Compound; System; Method; Remark; Mean E_seg per solute atom (vs. most stable site in bulk RuAl, negative = bound) [eV]
H-doped asymmetric Σ75 (3 -4 0)/(2 -11 10) grain boundary (52.2°) in CsCl-type RuAl; putative ground state, 3.0 solutes/nm²; DFT-r2SCAN; "not checked against measurements; a lower structure may exist"; -0.62